Simulation summary

formula & symmetry & system & functional & remark & surface energy per unit area [J/m2] \\
\hline
Mg$_{6}$SSe$_{5}$(010) slab & C2/m & 5.7 Å thin film & SCAN & doubtful: it includes the strain energy of another functional's geometry & 0.93 \\